Computed values

* amorphous HfO2 with 6.7 OH per nm², diethylzinc adsorbed on a full inhibitor layer of aniline (bound by aniline + OH* → C6H6N* + H2O; 4.2 per nm²), 1.19 nm² cell: ωB97M-V//r2SCAN+rVV10 (remark: not checked against measurements; one patch of a glass that a learned potential made) molecular ΔE$_{ads}$ (negative for binding) -0.68 eV
* TiN(100) (clean surface), reaction [CH3O]* + Mo(cht)(CO)3 → [CH3O]Mo(cht)(CO)2* + CO (Mo(cht)(CO)3 = tricarbonyl(cycloheptatriene)molybdenum) at a full inhibitor layer of trimethoxy(propyl)silane (bound by Si(nPr)(OMe)3 → SiC5H13O2* + CH3O*; 1.7 per nm²), lateral cell area: 1.78 nm²: r2SCAN+rVV10 (remark: not checked against measurements; a spectator ligand has slipped on or left its metal; an unconfirmed saddle) transition-state level, with the zero of energy at the separated reactants 0.93 eV, activation energy from the adsorbed state 2.01 eV